the reaction SiH3CH3* → SiH2CH3* + H* on Si-terminated PtSi(011) (axes b < a < c) precovered with 17.7 Pt per nm², 1.58 nm² cell
functional: harmonic transition-state theory on RPBE//rev-vdW-DF2
remark: an adsorbed state may be short-lived; no saddle was found on the path
log10 kb (s⁻¹ per site, unit coverages) at 300 °C: 6.4

1T-ZrS2 monolayer, free-standing, with adjacent upper-face and lower-face S vacancies at minimum separation and one Nb atom
functional: HSE06+rVV10 on r²SCAN+rVV10 geometries
remark: not checked against measurements; the empty opening is metastable
through-plane migration barrier across the sheet from the landing site: 1.58 eV

diffusion of the pair of substitutional Al and a vacancy on Ta sites along the (10-11) twin boundary in WC-type TaN
functional: DFT-PBEsol
remark: not checked against measurements
activation energy for migration along [1-210]: 2.76 eV
activation energy for migration along [10-1-2]: 4.01 eV

abstraction of one CH3CH(CH2)CH3 ligand from Al(CH3CH(CH2)CH3)3F* by IrF5* to yield Al(CH3CH(CH2)CH3)2F* and Ir(CH3CH(CH2)CH3)F5* on Al/Ir-terminated IrAl(110)
functional: harmonic transition-state theory on RPBE//rev-vdW-DF2
remark: a bond is so stretched that an adsorbate may be little more than its pieces; the barrier may be far too high, as the path may not begin at the reactant's lowest pose; the path may not begin at the reactant's pose; only an estimate, as no saddle converged
log10 of the forward rate constant in site⁻¹ s⁻¹ at 200 °C and unit coverages: -0.5
log10 of the forward rate constant in site⁻¹ s⁻¹ at 300 °C and unit coverages: 1.8
log10 of the forward rate constant in site⁻¹ s⁻¹ at 400 °C and unit coverages: 3.4
log10 kb (s⁻¹ per site, unit coverages) at 300 °C: -3.9

gas-phase dissociation Zr(NMe2)3(SMe) → Zr(NMe2)3 + SMe
functional: PBE0-D3(BJ)//ωB97X-D3(BJ)
remark: not checked against measurements
bond dissociation energy (BDE) at 0 K: 3.77 eV

tin at the coincidence-lattice interface between Ru(0001) and the Ta-terminated (0001) face of WC-type TaN, one solute atom per 1.01 nm², matched at 16:13 surface cells, rotated by 13.9°, TaN strained by 2.2% and 2.2%
functional: DFT-r2SCAN
remark: this method missed its lab check; an idealized interface, with no sites tried inside the TaN; the host has moments that may be an artifact; the conductor would break within itself first
Rice-Wang change in cleavage work per impurity atom (negative when embrittling), impurity left on the Ru side of the cleaved interface: -2.08 eV
work of separation with solute minus that without, per area (solute on the Ru side of the fracture): -0.33 J m-2

amorphous Si3N4 with 4.3 NH2 and 4.3 NH per nm², etch step (*N)3Si(NH2) + HCl(g) → (*N)2SiCl(NH2) + *NH (HCl breaking the Si-N back bond), at a site where one Si atom starts bonded to N at 1.73, N at 1.73, N at 1.79, N at 1.79 Å, 1.16 nm² cell
functional: RPBE//r²SCAN+rVV10
remark: r2SCAN+rVV10 missed its lab check on barriers; a higher saddle may lie on the way; its edge-sharing tetrahedra may be unusually reactive; one patch of a glass that a learned potential made; one site of one small amorphous model; the saddle covers only a later part of the step; the surface is metastable, as it has a lower form
intrinsic barrier from the adsorbed state: 1.59 eV
energy of the transition state relative to the isolated reactants: 0.84 eV

(101)-oriented alpha-cristobalite SiO2 with 4.9 Q3 Si-OH surface sites per nm², band of the Si-O stretch of OH bonded to Hf and Si (one mode per cell) at the reacting site before the step O-HfCl3* + H2S → O-HfCl2(SH)* + HCl (earlier: HfCl4 binds at O-H and loses Cl as HCl), 1.6 nm² cell
functional: DFT-PBEsol
remark: not checked against measurements; less sure, as it couples to atoms that were held; rough, from few k-points
infrared intensity per cell, sum of the two in-plane polarizations: 280 km/mol